DFT results

InGaSe2I2 (P1) was studied in r2SCAN+D3(BJ)-ATM+SOC (remark: doubtful: it includes the strain energy of another functional's geometry), where its enthalpy of mixing ΔH_mix from the C2/m end members GaSeI and InSeI equals 11.34 meV per atom.